According to r2SCAN, TiN (Fm-3m) (in shear on (111) along [-1-12], other stresses relaxed) (remark: not checked against measurements; approximate; only a few wavevectors were tested) has a σ_true at first loss of stability (by phonon softening) of 26.4 GPa and a shear strain (engineering) at the first loss of stability of 15.5 %.